Computed values

At the r²SCAN+rVV10 level, Ag3NpI8 (R-3m, no. 166) shows a ΔE_f of -0.58 eV per atom.
According to DFT-r2SCAN, Pd2AlSn4 (R-3m, no. 166) has a shear modulus G of 28.3 GPa, an E of 76.5 GPa, a Poisson coefficient of 0.35, a mass per unit volume of 7.72 g/cm3, an incompressibility K of 85.4 GPa and a universal anisotropy index (5G_V/G_R + K_V/K_R − 6) of 0.61.
According to r²SCAN shifted to the HSE06 gap, Ba7Zr(BO3)6 (R-3, no. 148) has a long-wavelength index of refraction of 1.74, an ε_∞ of 3.04, a real part of the complex refractive index at 589 nm of 1.76, a long-wavelength Δn of 0.006, an optical birefringence at 589 nm of 0.007 and an Abbe coefficient of 53.
At the DFT-r2SCAN level, CaPbBi2O6 (R3, no. 146) shows an energy above the hull (EAH) of 29 meV atom⁻¹, a cohesive energy (E_coh) of 4.25 eV per atom, a mass per unit volume of 8.12 g/cm3 and a formation energy per atom including spin-orbit coupling of -1.480 eV per atom.